1. ZnTe, tellurium-site tin, 1/16 substitution: MS0 calculated energy separation between the highest filled and lowest empty states 0.000 eV
2. Sn<sub>3</sub>PS<sub>4</sub>F<sub>3</sub> (space group R3), neutral tin on the sulfur site (site 2 of 2), cell size N<sub>atoms</sub> = 33: PBEsol average outward breathing displacement of the defect's nearest neighbours -0.268 Å, displacement d<sub>max</sub> of the most displaced host atom 1.465 Å
3. Ba<sub>4</sub>GeTeIBr (space group P2/m): SG4 G<sub>H</sub> 12.64 GPa, E<sub>VRH</sub> 31.63 GPa, ΔE<sub>mix</sub> vs. P2/m Ba<sub>4</sub>GeTeI<sub>2</sub> and P2/m Ba<sub>4</sub>GeTeBr<sub>2</sub> -6.713 meV/atom, VRH Poisson's ratio 0.252, isotropic aggregate V<sub>P</sub> 2.789 km s⁻¹, aggregate shear-wave velocity V<sub>S</sub> 1.607 km s⁻¹
4. Ti<sub>4</sub>N (space group Pm-3m): optPBE-vdW VRH Poisson's ratio 0.280
5. Tl<sub>2</sub>ZrBr<sub>6</sub> (space group C2/m): r²SCAN lattice parameter along the a axis 12.93 Å, cell parameter along the b axis 7.484 Å, c-axis lattice parameter 7.695 Å
6. Ir<sub>2</sub>ZnAl (space group P4/mmm): HSE06 electronic density of states near the Fermi level (within about 0.4 eV) 0.182 states/eV per atom
7. ThBrCl (space group P2<sub>1</sub>/m), bromine-site iodine, 1/8 substitution: r²SCAN+D4+SOC substitution energy E<sub>sub</sub> 0.67 eV
8. LiBa<sub>2</sub>RuO<sub>6</sub> (space group Fm-3m): BLYP electronic density of states near the Fermi level (within about 0.4 eV) 0.563 states/eV per atom, largest atomic spin magnetic moment 0.002 μB
9. Ag<sub>5</sub>Cu<sub>3</sub>(11-20) slab (space group R3m), 7.0 Å thick layer: PBEsol surface energy per unit area 1.23 J/m²
10. PbGe<sub>2</sub>Br<sub>6</sub> (space group R-3m), neutral germanium interstitial, vs. pure elements, 36 atoms/cell: rVV10 formation enthalpy 1.95 eV
11. Hf<sub>3</sub>NbAl<sub>2</sub>C<sub>2</sub> (space group P3m1), aluminum-site zinc (next to 6 Al, 3 Hf and 3 Nb), 1/8 substitution: r²SCAN lattice parameter along the a axis 3.221 Å, c-axis lattice parameter 14.23 Å, mean dopant–neighbour distance over the 12 closest atoms 3.075 Å, per-atom volume change ΔV/V<sub>0</sub> 0.043 %
12. Fe<sub>2</sub>PtAl<sub>3</sub> (space group P4/mmm), neutral aluminum vacancy (14-fold site), cell size N<sub>atoms</sub> = 24: r²SCAN electronic density of states near the Fermi level (within about 0.4 eV) 0.587 states/eV per atom, spin polarization P close to the Fermi level -32.75 %, largest atomic spin magnetic moment 2.421 μB
13. CaFeIrP<sub>2</sub> (space group I-4m2), neutral phosphorus vacancy, cell size N<sub>atoms</sub> = 25: PBEsol electronic density of states near the Fermi level (within about 0.4 eV) 0.516 states/eV per atom
14. TaMn<sub>2</sub>Co<sub>3</sub>(010) slab (space group Cmmm), 12.3 Å thick layer: r²SCAN surface energy per unit area 2.78 J/m²
15. Ca<sub>4</sub>PtAu (space group P4/mmm): mBEEF (remark: doubtful: it includes the strain energy of another functional's geometry) E<sub>f</sub> -0.67 eV atom⁻¹
16. Ag<sub>3</sub>Zn<sub>4</sub>Al<sub>4</sub> (space group P-1): vdW-DF-cx electronic density of states near the Fermi level (within about 0.4 eV) 0.301 states/eV per atom
17. Y<sub>4</sub>RhNi<sub>3</sub> (space group Pmm2): r²SCAN electronic density of states near the Fermi level (within about 0.4 eV) 0.675 states/eV per atom
18. GeBi<sub>4</sub>S<sub>7</sub> (space group Cm), neutral bismuth vacancy (site 4 of 4), vs. pure elements, 36 atoms/cell: rVV10 formation enthalpy 2.09 eV
19. SrCoRh4P2 (space group Immm): PET-OMat-S (machine-learned potential) G<sub>H</sub> 62.70 GPa, E<sub>VRH</sub> 164.8 GPa, max. Γ phonon freq. (computed cell) 410.2 cm-1, ΔE<sub>mix</sub> vs. Immm SrRh<sub>5</sub>P<sub>2</sub> and Immm SrCo<sub>5</sub>P<sub>2</sub> -3.052 meV/atom, VRH Poisson's ratio 0.314, isotropic aggregate V<sub>P</sub> 5.257 km s⁻¹
20. Cu<sub>2</sub>Ge (space group P4/nmm): HISS electronic density of states near the Fermi level (within about 0.2 eV) 0.265 states/eV per atom
21. Pd2CuSn4 (space group C2/m): PBEsol electronic density of states near the Fermi level (within about 0.4 eV) 0.380 states/eV per atom
22. scheelite LuNbO4 (space group I41/a): HSE06 lattice parameter along the a axis 5.138 Å, c-axis lattice parameter 10.85 Å, crystallographic density D<sub>x</sub> 7.697 g/cc, mean nearest-neighbour distance 1.935 Å, smallest interatomic separation 1.863 Å
23. BaCa<sub>2</sub>Ni<sub>3</sub>Sn<sub>3</sub>Ge<sub>6</sub> (space group Fmm2): SevenNet-l3i5 (machine-learned potential) atomic volume 21.2 Å³/atom
24. CsCl-type ScCo, cobalt-site aluminum, 1/16 substitution: HSE06 (remark: doubtful: the moment doesn't fit the electron count, so bands are partly filled on this k-mesh) calculated energy separation between the highest filled and lowest empty states 0.000 eV, total magnetization of the cell 5.75 μB, largest atomic spin magnetic moment 1.537 μB
25. rock-salt InSe (space group Fm-3m), Na substituting for In, 1 in 16: HISS electronic density of states near the Fermi level (within about 0.4 eV) 0.351 states/eV per atom
26. Mo2RuCu (space group P4mm): HSE06 electronic density of states near the Fermi level (within about 0.4 eV) 0.664 states/eV per atom
27. CaLa<sub>4</sub>N<sub>4</sub>(001) slab (space group I4/m), 10.5 Å thick layer: HSE06 (remark: doubtful: it includes the strain energy of another functional's geometry) surface energy per unit area 0.41 J/m²
28. Al2Si2O7 (space group C2/m): LDA hole effective mass m<sub>h</sub>* harmonically averaged over directions 2.041 m₀
29. Cr<sub>8</sub>Co (space group I4/mmm), neutral carbon interstitial, cell size N<sub>atoms</sub> = 27: PBEsol+DMFT largest long-lived d-shell local moment in the paramagnetic state 0.614 μB, highest instantaneous on-site magnetic moment of the d electrons 1.972 μB
30. delafossite SmCuO<sub>2</sub>: r²SCAN electronic density of states near the Fermi level (within about 0.2 eV) 1.231 states/eV per atom, mean carrier speed at the Fermi energy 0.459 10⁵ m/s, spin polarization P close to the Fermi level 100 %, largest atomic spin magnetic moment 4.925 μB
31. Ag<sub>4</sub>Sn(101) slab (space group I4/m), 7.1 Å thick layer: r²SCAN work function φ 4.36 eV
32. K<sub>2</sub>CdCl<sub>4</sub> (space group C2/m): PBEsol (remark: without LO-TO splitting) highest Γ-point phonon frequency 237 cm-1